Simulation summary

crystal & symmetry & system & functional & remark & result \\
\hline
Co2NiSi6 & I4/mmm & +2% biaxial strain in the (001) plane & GFN1-xTB (tight binding) & - & strain energy E_s 4.535 meV/atom; avg. in-plane stress (+ = tension) 2.443 GPa \\
SnGeO4 & Cmmm & +1.6% uniaxial strain along [100], other dimensions held & PET-MAD-S 1.6+D3(BJ) (machine-learned potential) & - & strain energy E_s 3.852 meV/atom; tension-positive uniaxial stress 7.084 GPa \\
KNaH2Te2 & Pm & +3.6% uniaxial strain along [010], other dimensions held & PET-MAD-S 1.6 (machine-learned potential) & - & strain energy E_s 2.144 meV/atom; tension-positive uniaxial stress 0.632 GPa \\
Ge2BiSbTe5 & R3m, #160 & (0001)-plane biaxial strain: -1.5% & DFT-LDA & - & strain energy E_s 3.348 meV/atom; avg. in-plane stress (+ = tension) -1.135 GPa \\
Mg5ZnS6 & C2/m & -2% uniaxial strain along [100] & SevenNet-0 (machine-learned potential) & - & strain energy E_s 2.307 meV/atom; tension-positive uniaxial stress -2.112 GPa \\
In3PAs2 & Pmm2, #25 & +2% equibiaxial strain in (001), other strain components zero & DFT (PBEsol) & - & strain energy E_s 8.321 meV/atom; avg. in-plane stress (+ = tension) 2.346 GPa \\
2H delafossite InCuO2 & - & -3.6% equibiaxial strain in (0001), other strain components zero & MACE-MPA-0 (machine-learned potential) & - & strain energy E_s 27.02 meV/atom; avg. in-plane stress (+ = tension) -9.249 GPa \\
TiMnSrSe4 & Imma, #74 & +3% equibiaxial strain in (001), other strain components zero & PET-OMat-S (machine-learned potential) & - & strain energy E_s 13.72 meV/atom; avg. in-plane stress (+ = tension) 2.623 GPa \\
HfGeSi4N8 & Pm, #6 & (001)-plane biaxial strain: -1.2% & SevenNet-l3i5 (machine-learned potential) & - & strain energy E_s 3.360 meV/atom; avg. in-plane stress (+ = tension) -3.758 GPa \\
MgH4ZnO4 & P2/m, #10 & (100)-plane biaxial strain: -2.4% & PBE+D3(BJ) & - & strain energy E_s 6.873 meV/atom; avg. in-plane stress (+ = tension) -5.338 GPa \\
CdCl2-type MgCl2 & - & (0001)-plane biaxial strain: -1.2% & PBE+D2 & - & strain energy E_s 1.759 meV/atom; avg. in-plane stress (+ = tension) -1.056 GPa \\
Ni2Co3Si10 & C2/m, #12 & (001)-plane biaxial strain: -2.4% & MACE-MPA-0 (machine-learned potential) & - & strain energy E_s 11.95 meV/atom; avg. in-plane stress (+ = tension) -6.193 GPa \\
stannite Cu2HgGeS4 & I-42m & +2% biaxial strain in the (001) plane & DFT (r2SCAN) & - & strain energy E_s 3.855 meV/atom; avg. in-plane stress (+ = tension) 1.590 GPa \\
wurtzite InSb & P63mc, #186 & (0001)-plane biaxial strain: -1% & DFT (PBEsol) & - & strain energy E_s 2.026 meV/atom; avg. in-plane stress (+ = tension) -0.954 GPa \\
AlGa3In2N6 & Cm, #8 & (100)-plane biaxial strain: +2.4% & MACE-MPA-0+D3(BJ) (machine-learned potential) & - & strain energy E_s 11.59 meV/atom; avg. in-plane stress (+ = tension) 5.949 GPa \\
cubic LaAlO3 & Pm-3m & -3% uniaxial strain along [001], other dimensions held & PBEsol+D4 & - & strain energy E_s 12.18 meV/atom; tension-positive uniaxial stress -12.83 GPa \\
L10 NiFe & P4/mmm & +3% uniaxial strain along [001], other dimensions held & EAM (force field) & - & strain energy E_s 5.351 meV/atom; tension-positive uniaxial stress 4.949 GPa \\
ordered Sc0.6In0.4N & I4/mmm, #139 & +1.5% equibiaxial strain in (001), other strain components zero & RPBE & - & strain energy E_s 6.258 meV/atom; avg. in-plane stress (+ = tension) 5.416 GPa \\
CoFeSi4 & R-3m, #166 & +2.4% equibiaxial strain in (0001), other strain components zero & DFT (PBE) & doubtful & strain energy E_s 17.57 meV/atom \\
Ni2PdPtGe4 & Pm, #6 & [010] axis strained uniaxially by -1.2% & DFT (PBEsol) & doubtful & strain energy E_s 0.673 meV/atom \\
2H-WSe2 & - & +1.6% equibiaxial strain in (0001), other strain components zero & PBE+D3(BJ) & - & strain energy E_s 7.111 meV/atom; avg. in-plane stress (+ = tension) 3.557 GPa \\
ordered Si0.5Ge0.5 & Pmma, #51 & (100)-plane biaxial strain: -1.2% & WC & - & strain energy E_s 3.538 meV/atom; avg. in-plane stress (+ = tension) -2.213 GPa \\
C & R-3m, #166 & (0001)-plane biaxial strain: +2% & GFN1-xTB (tight binding) & - & strain energy E_s 30.23 meV/atom; avg. in-plane stress (+ = tension) 26.80 GPa \\
Zn3MgSSe3 & Pm, #6 & +2% equibiaxial strain in (001), other strain components zero & MACE-MPA-0 (machine-learned potential) & - & strain energy E_s 6.802 meV/atom; avg. in-plane stress (+ = tension) 2.193 GPa \\
orthorhombic Ca2Ge & - & (001)-plane biaxial strain: -1.5% & PET-MAD-S 1.6+D3(BJ) (machine-learned potential) & - & strain energy E_s 2.701 meV/atom; avg. in-plane stress (+ = tension) -1.085 GPa \\
Ga2InAs3 & Cm, #8 & [100], [010] shear strain component = +3% & PET-OMAD-S (machine-learned potential) & - & strain energy E_s 1.899 meV/atom; shear stress τ 0.827 GPa \\
CSiO4 & I41md, #109 & [110] axis strained uniaxially by +2.4% & PET-OMat-S (machine-learned potential) & - & strain energy E_s 1.680 meV/atom; tension-positive uniaxial stress 2.282 GPa \\
Al2Ga2BP5 & R3m, #160 & [11-20] axis strained uniaxially by -1.5% & PET-OMat-S+D3(BJ) (machine-learned potential) & - & strain energy E_s 1.836 meV/atom; tension-positive uniaxial stress -2.117 GPa \\
GeSi3 & Pmn21 & +1.5% biaxial strain in the (001) plane, other dimensions held & MACE-MPA-0 (machine-learned potential) & - & strain energy E_s 5.199 meV/atom; avg. in-plane stress (+ = tension) 2.560 GPa \\
monoclinic ZrO2 & - & [010] axis strained uniaxially by -1% & rigid-ion Morse (force field) & - & strain energy E_s 0.952 meV/atom; tension-positive uniaxial stress -2.198 GPa \\
KLiSe & P4/nmm & -0.8% uniaxial strain along [100] & r2SCAN+D3(BJ) & - & strain energy E_s 0.236 meV/atom; tension-positive uniaxial stress -0.400 GPa \\
ZnMg5O6 & P2/m, #10 & [001] axis strained uniaxially by -1.2% & DFT (PBE) & - & strain energy E_s 1.431 meV/atom; tension-positive uniaxial stress -3.673 GPa \\